Simulation summary

the aqueous equilibrium [MoF4(H2O)2]⁻ + F⁻ ⇌ [MoF5(H2O)]²⁻ + H2O was studied in ωB97M-V/C-PCM//B3LYP-D4 with no outer waters (remark: the same calculation in ωB97M-V/SMD missed its lab check), where its log10 of the binding constant at 25 °C equals 10.9.
Si3H8 adsorbed on Si-terminated CoSi2(111) was studied in detailed balance with unit sticking on rev-vdW-DF2 (remark: this method missed its lab check on binding energies; an adsorbed state has a lower form, perhaps behind a barrier), where its log10 of the desorption rate constant in s⁻¹ (200 °C) equals 11.6, its log10 of the desorption rate constant in s⁻¹ (300 °C) equals 12.3 and its log10 of the desorption rate constant in s⁻¹ (400 °C) equals 12.9.
Within r²SCAN, a Ga atom (bonded to 5 O; to 4 O without the defect; 2.82 Å from the defect) at an O vacancy holding two H (charge +2; as one H on metal and a hydroxyl; the missing O was bonded to 2 In, 1 Ga and 1 Zn; nearest metals Ga at 2.0 Å, In at 2.2 Å, Zn at 2.5 Å, In at 2.5 Å and Zn at 3.2 Å) in InGaZnO4 with an amorphous structure (remark: not checked against measurements; a learned potential made the glass; without the cell's charged background, about 0.2 eV higher per unit of positive charge; with the core hole its sign may differ) is found to have an initial-state Ga 1s binding-energy shift (relative to its element's mean in the defect-free film) of -0.20 eV and an initial-state Ga 1s binding-energy shift (relative to the same atom without the defect) of 0.22 eV.
Within ωB97M-V//ωB97X-D3(BJ), gaseous SeCl3 (name: selenium trichloride) (remark: not checked against measurements) is found to have a vertical ionization energy of 9.53 eV, an adiabatic ionization energy of 8.02 eV, a vertical electron affinity of 3.03 eV and an anion vertical detachment energy of 4.35 eV.
Within HSE06 on r²SCAN geometries, an O atom (bonded to 4 In; 2.49 Å from the defect) at an O vacancy holding two H (charge +2; as one H on metal and a hydroxyl; the missing O was bonded to 2 In and 1 Ga; nearest metals Ga at 1.9 Å, In at 2.3 Å, In at 2.3 Å, Ga at 3.6 Å and In at 3.7 Å) in amorphous In-Ga oxide (In:Ga = 1:1) (remark: such values missed their lab check; a learned potential made the glass) is found to have a quadrupole coupling C_Q of ¹⁷O of -1.89 MHz.
Within transition-state theory on r²SCAN+rVV10, the reaction Si-Si + HF → Si-F + H-Si of one molecule with one Si-Si bond in amorphous silicon nitride with excess silicon and 13 at.% incorporated H (SiN:H, simulated as Si52N56H16) (at one 2.44 Å bond picked for a low product, with the attacked Si bonded to 3 N and 1 Si, and the leaving Si to 3 N and 1 Si at angles of 90°, 114° and 119° to the bond) (remark: not checked against measurements; the glass is a bond-switching model; the highest of 2 saddles; a higher saddle may lie on the way; no tunnelling or back reaction) is found to have a log10 of the prefactor in s⁻¹ (including the zero-point term, 25 °C) of 14.2, a log10 of the rate constant in s⁻¹ (once the molecule is beside the bond, 400 °C) of 10.0, a log10 of the rate per bond in s⁻¹ (in equilibrium with the gas at 1 bar, 400 °C) of -3.7, a log10 of the prefactor in s⁻¹ (including the zero-point term, 400 °C) of 13.8, a log10 of the rate constant in s⁻¹ (once the molecule is beside the bond, 900 °C) of 11.5 and a log10 of the rate per bond in s⁻¹ (in equilibrium with the gas at 1 bar, 900 °C) of 0.4.
Within HISS, substitutional Cl at the O site in a-InGaZnO with In:Ga:Zn = 3:2:1 (on a host O site, original nearest neighbours Ga (1.88 Å), Ga (1.89 Å), In (2.25 Å) and In (2.29 Å)) (remark: a learned potential made the glass; not checked against measurements; one site in one model) is found to have a transition level below conduction band (+1/-1) of 0.10 eV.
Within r²SCAN+rVV10, a bilayer of MoSSe (S-Mo-Se from the bottom) on WSe2 with its upper layer shifted 5/12 of the cell's long diagonal from AbA AbA stacking (sites lettered from the bottom, anions in capitals, strained to a common lattice, AbA BcB is at 1/3) (remark: not checked against measurements) is found to have an energy relative to AbA BcB stacking of 10.04 meV per unit cell, an interlayer spacing between the facing atomic planes of 3.213 Å and an electrostatic potential step (vacuum above minus below) of 581.9 mV.